compound, space group, theory, bulk modulus B [GPa]
cubic MgHg3S4, "P-43m, #215", PET-MAD-S 1.6 (machine-learned potential), 55
CoSnSi, P21/m, MACE-MPA-0 (machine-learned potential), 81
orthorhombic Cs2NaInBr3Cl3, "Fmm2, #42", MACE-MPA-0 (machine-learned potential), 16
cubic Cr2Pt, "Fd-3m, #227", HSE06 hybrid DFT, 281
rhombohedral LuZnPO, "R-3m, #166", PET-OMat-S (machine-learned potential), 106
tetragonal Ta2AgAl, "I4/mmm, #139", DFT (PBEsol), 172
rhombohedral CdHg2Mn2O5, "R3m, #160", CHGNet 0.3.0 (machine-learned potential), 85
YIn2GaN4, P3m1, PET-MAD-S 1.6 (machine-learned potential), 135
Cu3InGa2Te6, Cm, PET-OMAD-S (machine-learned potential), 50
orthorhombic TiRu2, "Cmmm, #65", PET-OMat-S (machine-learned potential), 213
Mg2ZnCdS4, I-4, DFT (PBEsol), 64
trigonal RbKZn2Sb2, "P-3m1, #164", DFT (PBEsol), 28
AgGeP, R3m, SOGGA, 68
cubic NbRuBi, "F-43m, #216", PET-MAD-S 1.6 (machine-learned potential), 166
orthorhombic aluminum niobate (AlNbO4), "Pnc2, #30", DFT (PBEsol), 200
tetragonal Al4NPAs2, "P-42m, #111", DFT (PBEsol), 95
tetragonal SrZn2GaSi, "I4mm, #107", DFT (PBEsol), 68
tetragonal CaYS2, "P4/mmm, #123", DFT (PBEsol), 83
Pb2TeI2, R-3m, rVV10, 23
In6NP4As, P3m1, PET-OMat-S (machine-learned potential), 60
rhombohedral Pt2Ag3, "R-3m, #166", DFT (PBEsol), 182
rhombohedral Sc3In3GaN7, "R3m, #160", DFT (PBEsol), 199
trigonal Cr6S, "P-31m, #162", GAM, 204
orthorhombic VNi2, "Cmcm, #63", SevenNet-0 (machine-learned potential), 223
tetragonal MgNiP, "P4/nmm, #129", HSE06 hybrid DFT, 116
cubic CoSc3N, "Pm-3m, #221", PET-OMat-S (machine-learned potential), 104
orthorhombic VWCuPt, "Pmmm, #47", DFT (PBEsol), 256
InAl6P6As, R3m, PET-MAD-S 1.6 (machine-learned potential), 75
Bi2Br4ICl, Cm, rVV10, 14
WMoRu2, I4/mmm, PET-OMAD-S (machine-learned potential), 302
monoclinic GaAlB2N4, "Cm, #8", DFT (PBEsol), 263
monoclinic P2Se, "P21/m, #11", rVV10, 28